r2SCAN+rVV10 gives RbTl2UCl8 [P2/m, no. 10] a cell volume per atom of 32.8 A^3/atom. r2SCAN+rVV10 predicts that Tl2BaSe2 [R-3m] has a hull distance of 7 meV/atom, a cohesive energy Ec of 3.68 eV atom⁻¹, a calculated density of 7.02 g cm⁻³ and a formation enthalpy with spin-orbit coupling of -1.170 eV atom⁻¹. r2SCAN+rVV10 gives Cs2AgBaCl5 [Cmc21] a density of states effective mass for electrons of 0.49 mₑ, a NC (300 K) of 8.7e+18 per cm³, an energy offset of the second conduction band from the first of 0.46 eV, a mh* of 2.8 mₑ, a hole DOS effective mass of 3.8 mₑ and a NV (300 K) of 1.9e+20 per cm³. r²SCAN gives LaPt2O4 [I41/a, no. 88] an avg. Bader vol. (La) of 17.3 Å^3, an avg. Bader vol. (Pt) of 15.5 Å^3 and an avg. Bader vol. (O) of 10.9 Å^3. r²SCAN predicts that Li2SO4·H2O [P21] has an elastic stiffness C11 of 58.0 GPa, an elastic stiffness C12 of 13.3 GPa, an elastic stiffness C13 of 22.1 GPa, an elastic stiffness C22 of 56.1 GPa, an elastic stiffness C23 of 17.4 GPa and an elastic stiffness C33 of 57.8 GPa. r2SCAN+rVV10 predicts that LiMn3S4F2 [P-3m1, no. 164] has a cell volume per atom of 15.8 A^3/atom. r²SCAN predicts that Ir7Zn [Fm-3m, no. 225] has a CIE L* of 89, a color coordinate a* of 0.00, a CIE 1976 b* coordinate of 1 and a C* of 1. HSE06 predicts that Fr2AuAs [Cmcm] has a calculated min. direct gap of 1.29 eV, a calculated energy gap including spin-orbit interaction of 1.25 eV and a calculated minimum direct band gap with spin-orbit coupling of 1.28 eV. r²SCAN gives Au14ZnSn [P4/mmm, no. 123] a N(EF) including spin-orbit coupling of 0.32 per eV per atom. r²SCAN predicts that Ba3ScTe2O9 [P-3m1, no. 164] has a number of electrons in occupied 5p states per Te atom of 1.6, an occupied Te 5p band centre relative to EF of -7.14 eV, a number of electrons in occupied 2p states per O atom of 5.0 and an occupied O 2p band centre relative to EF of -4.40 eV. r²SCAN predicts that BaRhPtSn2 [P4/nmm, no. 129] has a number of electrons in occupied 5p states per Ba atom of 6.0, an occupied Ba 5p band centre relative to EF of -13.38 eV, a number of electrons in occupied 4d states per Rh atom of 8.6, an occupied Rh 4d band centre relative to EF of -2.33 eV, a number of electrons in occupied 5d states per Pt atom of 9.1 and an occupied Pt 5d band centre relative to EF of -3.32 eV. HSE06 predicts that Tl3PaV2S6 [C2/m, no. 12] has a calculated band gap Eg of 1.11 eV.